formula  space group  functional  remark  result
Ti$_{2}$NbTaC$_{3}$  R3m, No. 160  HSE  -  V/N 11.8 Å³ per atom
Zn$_{2}$SrBaSiGe  P3m1, No. 156  r²SCAN  doubtful  e-ph resistivity at room temperature (I ∥ ab) 53.50 uOhm cm; c-axis ρ$_{e}$-ph at room temperature 258.9 uOhm cm; λ 0.199; mean free path l$_{e}$ of conduction electrons at room temperature 9.617 nm